Calculated properties

At the DFT-r2SCAN level, trigonal SnPbV$_{2}$Ti$_{7}$C$_{8}$ [#156] (face: (0 1 7)) shows a {017} Wulff area fraction of 29 %.